Calculated properties

## AlB2PAs2 (Imm2, #44), S_As center, substitution level 1/18
LDA results
remark: doubtful: it includes the strain energy of another functional's geometry
substitution energy: 0.6 eV

## Pd2In3 (P-3m1, #164), Sb_In center (11-fold site), substitution level 1/18
PBEsol results
substitution energy: 0.3 eV

## ilmenite-type ZnTiO3 (R-3), Se substituting for Zn, 1 in 8
PBEsol results
substitution energy: 4.3 eV

## rock-salt GaTe (Fm-3m), Pb substituting for Ga, 1 in 27
SevenNet-0 (machine-learned potential) results
substitution energy: -0.3 eV

## Pd3InAs (P1, #1), Hg_In center (site 1 of 2), substitution level 1/6
PBEsol results
substitution energy: 0.8 eV

## η-Fe5Si3, Ni_Si center, substitution level 1/12
LDA results
remark: doubtful: it includes the strain energy of another functional's geometry
substitution energy: 2.3 eV

## InGa4Al3P8 (Pm), Sn substituting for Ga (site 3 of 3), 1 in 8
MS0 results
remark: doubtful: it includes the strain energy of another functional's geometry
substitution energy: 2.0 eV

## Y5Ir2Ga (Fmmm), Hg substituting for Ga, 1 in 4
LDA results
remark: doubtful: it includes the strain energy of another functional's geometry
substitution energy: -0.4 eV

## W3MoGe2Si6 (C2/m, #12), Ga_Si center (next to 3 Mo, 5 Si and 2 W), substitution level 1/18
PET-OMat-S (machine-learned potential) results
substitution energy: 0.6 eV

## Sr4Ga3Ge (Pmm2, #25), La_Sr center (next to 5 Ga and 2 Ge), substitution level 1/16
r²SCAN results
substitution energy: -0.3 eV

## Ga5As4Sb (I-4, #82), Pb_Ga center (next to 4 As), substitution level 1/20
PET-MAD-S 1.6 (machine-learned potential) results
substitution energy: 1.5 eV

## Cs2OsCl5Br (I4mm, #107), S_Br center, substitution level 1/4
r²SCAN results
substitution energy: 0.8 eV

## CaMg4Rh (Pmma, #51), Ag_Mg center (6-fold site), substitution level 1/16
rVV10 results
remark: doubtful: it includes the strain energy of another functional's geometry
substitution energy: 0.0 eV

## InGa3As4 (Pm), Te substituting for As (site 3 of 4), 1 in 16
r²SCAN results
remark: doubtful
substitution energy: 1.0 eV

## B2 iron monosilicide, Bi_Si center, substitution level 1/16
PBEsol results
substitution energy: 5.9 eV

## LaCu10In (Pmmm, #47), Pd_Cu center (site 3 of 5), substitution level 1/20
PBEsol results
substitution energy: -0.7 eV